DFT results

[r²SCAN+rVV10] SiMe3Cl adsorbed on hydroxylated bixbyite Y2O3(111), with 3.1 bridging OH per nm², coverage 0.52 × 10¹⁴ cm⁻², molecular state (remark: at best metastable, as a reacted form is lower in r2SCAN+rVV10): shortest bond from adsorbate Cl to surface Y = 3.12 Å, largest change in Si-Cl bond length on adsorption = 0.044 Å